Computed values

* cubic perovskite potassium niobate, -2.25% biaxial (110) strain at constant perpendicular cell length: PBEsol strain energy per atom 18.98 meV atom⁻¹, average in-plane normal stress (+ tensile, − compressive) -11.38 GPa
* AuCuPb₄Sn₄ in C2, #5, +2% biaxial (001) strain at constant perpendicular cell length: PET-OMat-S (machine-learned potential) strain energy per atom 5.656 meV atom⁻¹, average in-plane normal stress (+ tensile, − compressive) 1.534 GPa
* 4H-germanium, +2% biaxial (0001) strain at constant perpendicular cell length: GFN1-xTB (tight binding) strain energy per atom 9.512 meV atom⁻¹, average in-plane normal stress (+ tensile, − compressive) 2.949 GPa
* Si₂CGe in P3m1, #156, uniaxial [0001] strain of -2.25%, laterally clamped: CHGNet 0.3.0 (machine-learned potential) (remark: doubtful: it relaxed to a cell whose proportions differ from the given one's by over 8%) strain energy per atom 5.355 meV atom⁻¹, σ (uniaxial, tension positive) -5.288 GPa
* anti-Ruddlesden-Popper Ca₄P₂O, +3.38% shear, axes [001] and [110]: PET-OMat-S (machine-learned potential) strain energy per atom 3.276 meV atom⁻¹, σ_shear 1.401 GPa
* 2H-tungsten diselenide, under biaxial strain of +1% in the (0001) plane: r2SCAN+rVV10 strain energy per atom 2.814 meV atom⁻¹, average in-plane normal stress (+ tensile, − compressive) 2.259 GPa
* Hg₂SeTe in P3m1, #156, +1% [112̄0] uniaxial strain: SevenNet-0 (machine-learned potential) strain energy per atom 0.172 meV atom⁻¹, σ (uniaxial, tension positive) 0.164 GPa
* Li2PbNAs in P4/mmm, +0.5% biaxial strain in the (001) plane: MACE-MPA-0 (machine-learned potential) strain energy per atom 0.387 meV atom⁻¹, average in-plane normal stress (+ tensile, − compressive) 0.749 GPa
* InGaPAs in R3m, #160, +3.6% biaxial (0001) strain at constant perpendicular cell length: MACE-MPA-0 (machine-learned potential) strain energy per atom 26.74 meV atom⁻¹, average in-plane normal stress (+ tensile, − compressive) 4.353 GPa
* Bi₄TeSe₃ in R3̄m, #166, under biaxial strain of +1% in the (0001) plane: PET-MAD-S 1.6 (machine-learned potential) strain energy per atom 0.690 meV atom⁻¹, average in-plane normal stress (+ tensile, − compressive) 0.421 GPa
* GaAl₄P₃As₂ in Imm2, #44, under biaxial strain of +2% in the (001) plane: GFN1-xTB (tight binding) strain energy per atom 4.937 meV atom⁻¹, average in-plane normal stress (+ tensile, − compressive) 1.779 GPa
* tetragonal lead titanate in P4mm, #99, under biaxial strain of +2.4% in the (100) plane: PBE strain energy per atom 4.639 meV atom⁻¹, average in-plane normal stress (+ tensile, − compressive) 2.372 GPa